First-principles data

A Si atom (in C3H9Si; bonded to 3 C, and to O of the surface) of reacted SiMe3(OMe) (split into C3H9Si (on O) and CH3O (on Mo)) on Mo(110)-(2×1) with 0.5 ML of O in threefold hollow sites (adsorbed at an areal density of 0.89/nm²) was studied in r2SCAN+rVV10 (remark: other products may be lower), where its smallest bond length d(Si–C) equals 1.86 angstrom, its longest Si-C bond distance equals 1.87 angstrom, its d(Si–O_surf) equals 1.71 angstrom and its height above the topmost non-hydrogen atom of the adsorbate-free surface equals 2.0 angstrom.
H2 adsorbed on methyl-terminated amorphous SiO$_2$ (model SiOCH, 2.8 Si-CH$_3$ nm⁻² and 1.4 OH nm⁻²) with MoO$_2$Br$_2$ chemisorbed via O-H* + MoO$_2$Br$_2$ → O-MoO$_2$Br* + HBr (surface cell area 1.45 nm²) was studied in r2SCAN+rVV10 (remark: one patch of a glass that a learned potential made; the slab may have a lower form), where its shortest distance from the molecule's H to the surface's Mo equals 3.36 angstrom and its q$_{Bader}$ of the adsorbed molecule equals 0.00 e.
Within B2GP-PLYP-D3(BJ)//ωB97X-D3(BJ), the gas-phase dissociative electron attachment e⁻ + ZrCl3(NMe2) → ZrCl3 + NMe2⁻ (remark: not checked against measurements) is found to have an E$_{th}$ (thermochemical, 0 K) of 3.54 eV.
Within HSE06 (relaxed in HSE06), the +2 charge state of the peroxide created when holes self-trap in amorphous InGaZnO$_4$ with its density lowered to 5.24 g/cm³ (on atoms within a few Å of an O site at the VBM, initially bonded to Ga (1.88 Å), Zn (1.94 Å) and In (2.01 Å)) (remark: a learned potential made the glass; not checked against measurements, and a related check on crystals missed; one site in one model) is found to have an effective correlation energy U of -0.66 eV.
the Σ51 (551)[1-10] symmetric tilt grain boundary in bcc W was studied in r2SCAN (remark: this method missed its lab check), where its grain boundary energy equals 2.351 J/m^2 and its area-normalised excess volume equals 0.25 angstrom.
gaseous C2F2⁻ (doublet, anion of: difluoroacetylene) was studied in ωB97X-D3(BJ), where its mode 1 harmonic frequency (6 modes sorted low to high) equals 271 1/cm, its mode 2 harmonic frequency (6 modes sorted low to high) equals 288 1/cm, its mode 3 harmonic frequency (6 modes sorted low to high) equals 536 1/cm, its mode 4 harmonic frequency (6 modes sorted low to high) equals 941 1/cm, its mode 5 harmonic frequency (6 modes sorted low to high) equals 1000 1/cm and its mode 6 harmonic frequency (6 modes sorted low to high) equals 1582 1/cm.
An In atom (bonded to 5 O; to 6 O without the defect; 2.30 Å from the defect) at an O vacancy (charge +2; the missing O was bonded to 4 In; nearest metals In at 2.3 Å, In at 2.3 Å, In at 2.6 Å, In at 2.6 Å and In at 3.3 Å) in amorphous In-Ga-Zn-O (In:Ga:Zn = 4:2:3) was studied in r2SCAN (remark: such values missed their lab check, which had only other elements; a learned potential made the glass), where its C_Q (e²qQ/h) of ¹¹⁵In equals -206 MHz and its quadrupolar asymmetry equals 0.64.
Within HSE06 on r2SCAN+rVV10 geometries, Nb,N-codoped polar orthorhombic HfO$_2$ (Pca2₁) with Nb on 6.25% of cation sites and N on 3.12% of anion sites (zero stress, one Hf$_{30}$Nb$_2$O$_{62}$N$_2$ SQS supercell, coherent switching path through the t-phase) (remark: not checked against measurements; the tetragonal structure is distorted) is found to have a switching barrier E$_b$ of 67.6 meV per formula unit.